{"compound": "In3GaO6", "space_group": "R3", "method": "GGA-PBE", "atomic volume [A^3/atom]": 12.3}